## ScAuZnIn (space group F-43m)
GGA-PBEsol results
remark: without LO-TO splitting
top zone-centre optical mode: 194 cm-1

## (110)-oriented CdZnS<sub>2</sub> surface (space group Pmc2<sub>1</sub>, no. 26), slab thickness = 6.8 Å
LDA results
calculated lowest direct band-gap energy E<sub>dir</sub>: 2.043 eV

## Mn2Ga5 (space group P4/mbm), V substituting for Mn, 1 in 12
r²SCAN results
electronic DOS in a window of about ±0.4 eV centered on the Fermi energy: 0.364 states/eV per atom
near-E<sub>F</sub> spin polarization: 5.76 %
total magnetic moment per cell: 28.67 μ_B
highest spin moment of any atom: 3.102 μ_B

## HfGeTe (space group P4/nmm), (100) surface, 3.8 Å film
rev-vdW-DF2 results
remark: doubtful: it includes the strain energy of another functional's geometry
specific surface energy: 0.89 J m-2

## Hf<sub>3</sub>ZrFe<sub>4</sub> (space group P4/mmm, no. 123)
PBEsol+DMFT results
calculated band gap: 0.00 eV

## Ta<sub>3</sub>WMo<sub>2</sub>, (100) surface slab, roughly 9 angstroms thick, using the ordered phase's crystallographic axes, outermost molybdenum atoms replaced by chromium
r²SCAN results
remark: doubtful
electronic DOS in a window of about ±0.2 eV centered on the Fermi energy: 0.872 states/eV per atom

## Hf<sub>2</sub>Sn<sub>2</sub>PtSe<sub>10</sub>, 2D sheet
r²SCAN results
valence band maximum below the vacuum level: 6.03 eV

## CoPd<sub>4</sub>Ni<sub>3</sub> (space group P3m1, no. 156)
EAM (force field) results
cell volume per atom: 13.2 A^3/atom